HSE predicts that neutral V_{Sr} in SrNiGe2 (R-3m) (32-atom supercell, elemental reference states) (remark: doubtful: it includes the strain energy of another functional's geometry) has an energy of formation of 2.85 eV.
r²SCAN predicts that neutral Fe_{Al} in Zr6FeAl2 (P-62m) (27-atom supercell, elemental reference states) has an energy of formation of 1.98 eV.
r²SCAN predicts that a neutral Pd-on-In antisite in CrPd6In (P4/mmm) (32-atom cell, from the pure elements) has an energy of formation of 1.69 eV.
HSE predicts that a neutral N vacancy (next to 2 Al and 4 Sc) in YSc3Al2N6 (C2/m) (36-atom cell, from the pure elements) (remark: doubtful: it includes the strain energy of another functional's geometry) has an energy of formation of 3.78 eV.
r²SCAN predicts that neutral V_{C} (next to 6 Ti) in Ti7TaC4 (R3m) (24-atom supercell, elemental reference states) has an energy of formation of 3.23 eV.
r2SCAN+rVV10 gives a neutral F vacancy (6-fold site) in Rb2KMnF6 (I4/m) (30-atom cell, from the pure elements) (remark: doubtful: it includes the strain energy of another functional's geometry) an energy of formation of 4.66 eV.
HSE gives neutral Y_{Ga} in YAu2Ga2 (I4/mmm) (25-atom supercell, elemental reference states) (remark: doubtful: it includes the strain energy of another functional's geometry) an energy of formation of 0.22 eV.
r2SCAN+D3(BJ) predicts that neutral V_{Se} (site 5 of 8) in TaSnPt2Se8 (Pm) (24-atom supercell, elemental reference states) has an energy of formation of 1.82 eV.
PET-OMAD-S (machine-learned potential) predicts that neutral Ti_{Cu} (4-fold site) in Ti3Cu3S8 (R-3m) (28-atom supercell, elemental reference states) has an energy of formation of -1.78 eV.
HSE predicts that neutral v_{Mo} in V6WMo (Amm2) (32-atom supercell, elemental reference states) (remark: doubtful: it includes the strain energy of another functional's geometry) has an energy of formation of 3.72 eV.
DFT-LDA gives neutral Ga_{Sb} (site 4 of 4) in In5GaAs2Sb4 (P1) (36-atom supercell, elemental reference states) an energy of formation of 1.13 eV.
r2SCAN+SOC predicts that a neutral Pt vacancy (next to 4 Ga and 8 Pt) in TaPt6Ga (P4/mmm) (32-atom cell, from the pure elements) (remark: doubtful: it includes the strain energy of another functional's geometry) has an energy of formation of 1.18 eV.
GGA-PBEsol gives neutral N_{i} in FePd7 (Fm-3m) (Fe-rich limit, 32-atom supercell) an energy of formation of 1.30 eV.
r2SCAN+rVV10 predicts that a neutral Pt vacancy in Hf4FePt (P4/mcc) (24-atom cell, from the pure elements) has an energy of formation of 3.67 eV.
r²SCAN gives neutral Ti_{W} in TiW2 (Fd-3m) (Ti-rich limit, 24-atom supercell) an energy of formation of 0.08 eV.
GGA-PBEsol gives neutral V_{Sn} (site 1 of 3) in La2AgAu3Sn4 (P-4m2) (30-atom supercell, elemental reference states) an energy of formation of 1.08 eV.